second transition state in the aqueous cleavage of the Ge-O bond of Ge(GeH3)(OH)2-OGeH3 (a cluster model of germanium's native oxide) by HCl, 3 further explicit waters, etchant at 1 mol/L, its parts already together, associative path; at this point: Ge-O breaks by B3LYP-D4/C-PCM => Ge-O distance (bond to the leaving group) 2.813 Å, magnitude of the imaginary frequency 42 cm-1
fifth transition state in the aqueous cleavage of the Ge-O bond of GeF3-OSi(OH)3 (a cluster model of a silicate of Ge) by HCl, 3 further explicit waters, etchant at 1 mol/L, its parts already together, associative path; at this point: Ge-O breaks by B3LYP-D4/C-PCM => Ge-O distance (bond to the leaving group) 2.963 Å, magnitude of the imaginary frequency 36 cm-1
TS2 (Ge(OH)3-OGe(OH)3 + HF, Ge–O cleavage, GeO2 cluster model, aq.), 6 further explicit waters, etchant at 1 mol/L, associative path; at this point: H transfer by B3LYP-D4/C-PCM => Ge-O distance (bond to the leaving group) 1.959 Å, magnitude of the imaginary frequency 400 cm-1
the fourth transition state in the aqueous cleavage of the Ge-O bond of GeF3-OSi(OH)3 (a cluster model of a silicate of Ge) by H3PO4, 3 further explicit waters, etchant at 1 mol/L, associative path; at this point: H transfer by B3LYP-D4/C-PCM => Ge-O distance (bond to the leaving group) 1.967 Å, magnitude of the imaginary frequency 442 cm-1
first transition state in the aqueous cleavage of the Ge-O bond of Ge(OH)F2-OSiH3 (a cluster model of SiGe's oxide) by HF2⁻, 3 further explicit waters, etchant at 1 mol/L, associative path; at this point: Ge-F forms and H transfer by B3LYP-D4/C-PCM => Ge-O distance (bond to the leaving group) 1.733 Å, magnitude of the imaginary frequency 38 cm-1, Ge-F distance (forming bond) 3.298 Å, angle between the forming bond and the bond to the leaving group 65 degrees
first transition state in the aqueous cleavage of the Ge-O bond of Ge(OH)3-OSiH3 (a cluster model of SiGe's oxide) by HF2⁻, no further explicit waters, etchant at 1 mol/L, associative path; at this point: Ge-F forms by B3LYP-D4/C-PCM => Ge-O distance (bond to the leaving group) 1.786 Å, magnitude of the imaginary frequency 103 cm-1, Ge-F distance (forming bond) 2.420 Å, angle between the forming bond and the bond to the leaving group 175 degrees
GeCl3OCH3 + CH3OH → GeCl2(OCH3)2 + HCl (gas-phase protonolysis) by ωB97X-D3(BJ) => Ge-O distance (new bond in the first product) 1.74 Å, Ge-O Mayer bond order (new bond in the first product) 1.13, Hirshfeld charge on the Ge in the first product 0.54 e, H-Cl distance (new bond in the second product) 1.28 Å, H-Cl Mayer bond order (new bond in the second product) 0.99
second transition state in the aqueous cleavage of the Ge-O bond of GeH2(GeH3)-OH (a cluster model of germanium) by OH⁻, 3 further explicit waters, etchant at 1 mol/L, associative path; at this point: Ge-O breaks and H transfer by B3LYP-D4/C-PCM => Ge-O distance (bond to the leaving group) 2.402 Å, magnitude of the imaginary frequency 770 cm-1
transition state 4 for hydrolytic Ge-O bond scission in Ge(OH)3-OGe(OH)3, a cluster model of GeO2, in water, 6 further explicit waters, in pure water, associative path; at this point: Ge-O breaks by B3LYP-D4/C-PCM => Ge-O distance (bond to the leaving group) 2.355 Å, magnitude of the imaginary frequency 55 cm-1
intermediate of acidic H3O⁺ hydrolysis breaking the Ge–O bond of the SiGe model cluster Ge(SiH3)3-OH in water, 3 further explicit waters, etchant at 1 mol/L, associative path; at this point: adduct by B3LYP-D4/C-PCM (remark: a structure keeps a stray imaginary mode) => Ge-O distance (bond to the leaving group) 2.492 Å
the third transition state in the aqueous cleavage of the Ge-O bond of Ge(OH)-OGeOH (a cluster model of GeO) by HF with H3O⁺, 3 further explicit waters, etchant at 1 mol/L, its parts already together, associative path; at this point: H transfer by B3LYP-D4/C-PCM => Ge-O distance (bond to the leaving group) 1.933 Å, magnitude of the imaginary frequency 652 cm-1
second transition state for cleavage of the Ge–O bond in the GeO2 cluster model Ge(OH)3-OGe(OH)3 by OH⁻ in water, no further explicit waters, etchant at 1 mol/L, associative path; at this point: Ge-O breaks by B3LYP-D4/C-PCM => Ge-O distance (bond to the leaving group) 2.573 Å, magnitude of the imaginary frequency 94 cm-1
the third transition state in the aqueous cleavage of the Ge-O bond of Ge(OH)-OGeOH (a cluster model of GeO) by OH⁻, 3 further explicit waters, etchant at 1 mol/L, associative path; at this point: Ge-O breaks by B3LYP-D4/C-PCM => Ge-O distance (bond to the leaving group) 3.406 Å, magnitude of the imaginary frequency 52 cm-1